[PET-MAD-S 1.6 (machine-learned potential)] FrLuO2 (P63/mmc): volume = 18.8 Å³ per atom
[DFT-PBEsol] TaNiGa (F-43m): volume = 15.2 Å³ per atom
[DFT-PBEsol] MgAs2 (P21/m): volume = 19.5 Å³ per atom
[LAK] AuLi2Zn (F-43m): volume = 15.2 Å³ per atom
[DFT-r2SCAN] La2TlTe (Cmcm): volume = 33.8 Å³ per atom
[DFT-r2SCAN] ordered Mg0.75Zn0.25Se (Cmmm): volume = 20.0 Å³ per atom
[BEEF-vdW] Mg3Hg3S4Se2 (P4mm): volume = 21.5 Å³ per atom
[PET-OMat-S (machine-learned potential)] GaB2N2P (I-4m2), ε_biax = -1.2% in the (001) plane: volume = 9.6 Å³ per atom